Computed values

Q: What does r2SCAN give for a free-standing 0.46 nm diameter [0001] nanowire of rhenium (Re) (P63/mmc, no. 194) (5 atoms per unit cell) (remark: the relaxation wasn't fully converged; magnetic here, unlike the bulk, perhaps spuriously; a lower magnetic state may have been missed)?
A: The theoretical electronic band gap is 0.12 eV.
In the lab, undoped Re (phase not stated) shows a band gap of 0 eV (a metal, no gap).

Task: estimate the r2SCAN result for an ordered alloy with Bi on 1 of 8 P sites in indium monophosphide (InP) (F-43m, no. 216) (charge-neutral In8P7Bi cell with F-43m symmetry, under [111] uniaxial tensile stress, remaining stresses zero) (remark: on a k-mesh that may miss the band edges).
Answer: theoretical band gap at 12.5% tensile strain (highest occupied to lowest unoccupied level, zero if the solute adds carriers) 0.00 eV, theoretical band gap at 15% tensile strain (highest occupied to lowest unoccupied level, zero if the solute adds carriers) 0.00 eV, theoretical band gap at 16.2% tensile strain (highest occupied to lowest unoccupied level, zero if the solute adds carriers) 0.00 eV and theoretical band gap at 17.5% tensile strain (highest occupied to lowest unoccupied level, zero if the solute adds carriers) 0.00 eV

Task: estimate the r2SCAN result for silicon(IV) oxide (SiO2) (P41212, no. 92) (low cristobalite, (011)[100] shear, all other stress components relaxed) (remark: on a k-mesh that may miss the band edges; past the first instability in r2SCAN).
Answer: theoretical band-gap energy under 49% shear deformation 3.99 eV, theoretical band-gap energy under 50.7% shear deformation 3.80 eV, theoretical band-gap energy under 52.5% shear deformation 3.59 eV and theoretical band-gap energy under 56% shear deformation 2.27 eV

Q: What does r2SCAN give for cleavage on the (111) plane of BP (F-43m) (cut between atomic planes 1.96 Å apart, with B outermost on one side and P on the other) (remark: on a k-mesh that may miss the band edges)?
A: The theoretical energy gap Eg with the separation across the cleavage plane rigidly increased by 1.05 Å is 0.84 eV, the theoretical energy gap Eg with the separation across the cleavage plane rigidly increased by 1.4 Å is 0.32 eV, the theoretical energy gap Eg with the separation across the cleavage plane rigidly increased by 1.9 Å is 0.00 eV, the theoretical energy gap Eg with the separation across the cleavage plane rigidly increased by 2.6 Å is 0.00 eV and the theoretical energy gap Eg with the separation across the cleavage plane rigidly increased by 3.6 Å is 0.00 eV.

Task: estimate the r2SCAN result for cleavage through a sheet of interstitial Li in the (111) plane of carbon (C) (Fd-3m, no. 227) (4.56 Li atoms/nm² (1 per 4 primitive surface cells), charge-neutral supercell, cleaved between atomic layers 1.54 Å apart) (remark: on a k-mesh that may miss the band edges).
Answer: theoretical energy gap Eg with the separation across the cleavage plane rigidly increased by 2.2 Å 0.00 eV

Task: estimate the HSE06 on r2SCAN geometries result for BAs (F-43m) (under a constant hydrostatic tension of 2 GPa, in tension along [100], other stresses relaxed, stress and strain counted from the hydrostatic state) (remark: on a coarse k-mesh that may miss the band edges).
Answer: bandgap at the r2SCAN peak stress 0.00 eV

Q: What does r2SCAN give for cleavage on the (110) plane of tin(IV) oxide (SnO2) (P42/mnm, no. 136) (rutile phase, oxygen termination on both faces, cut through a 0.75 Å interlayer gap) (remark: on a k-mesh that may miss the band edges)?
A: The theoretical energy gap Eg with the separation across the cleavage plane rigidly increased by 0.15 Å is 1.65 eV, the theoretical energy gap Eg with the separation across the cleavage plane rigidly increased by 0.3 Å is 1.56 eV, the theoretical energy gap Eg with the separation across the cleavage plane rigidly increased by 0.45 Å is 1.46 eV, the theoretical energy gap Eg with the separation across the cleavage plane rigidly increased by 0.6 Å is 1.26 eV, the theoretical energy gap Eg with the separation across the cleavage plane rigidly increased by 0.8 Å is 1.00 eV and the theoretical energy gap Eg with the separation across the cleavage plane rigidly increased by 1.05 Å is 0.78 eV.

Q: What does r2SCAN give for cleavage on the (110) plane of AlP (F-43m) (cut between atomic planes 1.94 Å apart, with Al and P outermost on both sides) (remark: on a k-mesh that may miss the band edges)?
A: The theoretical energy gap Eg with the separation across the cleavage plane rigidly increased by 0.15 Å is 1.91 eV, the theoretical energy gap Eg with the separation across the cleavage plane rigidly increased by 0.3 Å is 1.88 eV, the theoretical energy gap Eg with the separation across the cleavage plane rigidly increased by 0.45 Å is 1.86 eV, the theoretical energy gap Eg with the separation across the cleavage plane rigidly increased by 0.6 Å is 1.83 eV, the theoretical energy gap Eg with the separation across the cleavage plane rigidly increased by 0.64 Å is 1.82 eV and the theoretical energy gap Eg with the separation across the cleavage plane rigidly increased by 0.8 Å is 1.78 eV.